formula & symmetry & system & theory & remark & result & measured \\
\hline
B4N3P & #187 & - & rev-vdW-DF2 & - & G_H 60.63 GPa; Young's modulus (Voigt–Reuss–Hill average) 153.2 GPa; elastic constant C11 610.8 GPa; elastic constant C12 207.1 GPa; elastic constant C13 -0.91 GPa & - \\
ZnS (zinc sulphide) & #216 & keeping the ZnSe lattice & PET-MAD-S 1.6 (machine-learned potential) & - & G_H 30.96 GPa; Young's modulus (Voigt–Reuss–Hill average) 73.36 GPa; elastic constant C11 68.68 GPa; elastic constant C12 23.82 GPa; elastic constant C44 38.42 GPa & unstrained ZnS (F-43m): Young's modulus = 74 GPa (polycrystal, standard CVD); unstrained ZnS (cubic ZnS structure, F-43m): C44 = 46.2 GPa; unstrained ZnS (cubic, F-43m): C11 = 104 GPa (single crystal); unstrained ZnS (sphalerite, F-43m): shear modulus = 32.3 GPa (isotropic polycrystal average); unstrained ZnS (zinc blende, F-43m): C12 = 62.7 GPa \\
Sn2CO2 & I-4m2 & - & MACE-MPA-0+D3(BJ) (machine-learned potential) & doubtful: the cell is unstable against strain in DFT & G_H 24.23 GPa; Young's modulus (Voigt–Reuss–Hill average) 66.37 GPa; elastic constant C11 216.8 GPa; elastic constant C12 74.67 GPa; elastic constant C13 62.03 GPa; elastic constant C33 70.58 GPa & - \\
Al2Cu3ScO6 & #12 & - & PBEsol & - & G_H 67.94 GPa; Young's modulus (Voigt–Reuss–Hill average) 179.6 GPa & - \\
Al4Pt3Ir & #6 & - & PET-OMat-S (machine-learned potential) & - & G_H 45.83 GPa; Young's modulus (Voigt–Reuss–Hill average) 123.8 GPa & - \\
MgCdIn4O8 & F-43m & - & MACE-MPA-0 (machine-learned potential) & - & G_H 50.33 GPa; Young's modulus (Voigt–Reuss–Hill average) 133.1 GPa; elastic constant C11 171.5 GPa; elastic constant C12 101.9 GPa; elastic constant C44 64.44 GPa; Poisson's ratio (Voigt–Reuss–Hill average) 0.323 & - \\
Sc4YN5 & #166 & - & PBE & - & G_H 142.8 GPa; Young's modulus (Voigt–Reuss–Hill average) 341.8 GPa; elastic constant C11 379.8 GPa; elastic constant C12 95.40 GPa; elastic constant C13 85.92 GPa; elastic constant C33 396.6 GPa & - \\
TaMnFe4 & P-6m2 & - & MACE-MPA-0 (machine-learned potential) & - & G_H 82.41 GPa; Young's modulus (Voigt–Reuss–Hill average) 209.8 GPa; elastic constant C11 266.4 GPa; elastic constant C12 101.3 GPa; elastic constant C13 89.10 GPa; elastic constant C33 295.7 GPa & - \\
Al3Ga4As7 & #160 & - & GFN1-xTB (tight binding) & - & G_H 28.58 GPa; Young's modulus (Voigt–Reuss–Hill average) 74.15 GPa; Poisson's ratio (Voigt–Reuss–Hill average) 0.297; hardness (Vickers, empirical estimate) 4.315 GPa; polycrystalline longitudinal sound velocity 4.657 km/s; transverse sound velocity v_t of the polycrystalline aggregate 2.502 km/s & - \\
Al2AuInP4 & #25 & - & GFN1-xTB (tight binding) & - & G_H 17.11 GPa; Young's modulus (Voigt–Reuss–Hill average) 47.67 GPa & - \\
Al2NiW & #225 & - & MACE-MPA-0 (machine-learned potential) & - & G_H 41.07 GPa; Young's modulus (Voigt–Reuss–Hill average) 114.7 GPa; elastic constant C11 215.8 GPa; elastic constant C12 169.9 GPa; elastic constant C44 60.56 GPa; Poisson's ratio (Voigt–Reuss–Hill average) 0.397 & - \\
In2PCl & #160 & - & PET-OMAD-S+D3(BJ) (machine-learned potential) & - & G_H 9.91 GPa; Young's modulus (Voigt–Reuss–Hill average) 26.41 GPa; elastic constant C11 53.22 GPa; elastic constant C12 27.95 GPa; elastic constant C13 20.13 GPa; elastic constant C33 23.60 GPa & - \\
Sn2GeSi & #156 & - & PBE & doubtful & G_H 32.11 GPa; Young's modulus (Voigt–Reuss–Hill average) 79.23 GPa; elastic constant C11 97.15 GPa; elastic constant C12 29.68 GPa; elastic constant C13 19.97 GPa; elastic constant C33 112.8 GPa & - \\
cinnabar (mercury sulfide) & #154 & - & r2SCAN & - & G_H 11.23 GPa; Young's modulus (Voigt–Reuss–Hill average) 27.79 GPa; elastic constant C11 29.28 GPa; elastic constant C12 7.57 GPa; elastic constant C13 11.65 GPa & C11 = 35.36 GPa (cinnabar, single crystal), C12 = 7.02 GPa (α (cinnabar), single crystal, constant electric field), C13 = 8.66 GPa (cinnabar, single crystal) \\
W2MoO6 & P3m1 & - & rVV10 & - & G_H 60.85 GPa; Young's modulus (Voigt–Reuss–Hill average) 154.1 GPa; elastic constant C11 490.6 GPa; elastic constant C12 167.2 GPa; elastic constant C13 15.32 GPa & - \\
AlGaAs2 & #156 & - & PET-MAD-S 1.6 (machine-learned potential) & - & G_H 39.99 GPa; Young's modulus (Voigt–Reuss–Hill average) 100.1 GPa; elastic constant C11 126.3 GPa; elastic constant C12 44.19 GPa; elastic constant C13 29.26 GPa; elastic constant C33 146.2 GPa & - \\